DFT results

PBEsol0 run on Rb3ErV2O8 (P-3m1) (remark: not the ground state) finished: maximum local spin moment = 2.967 μB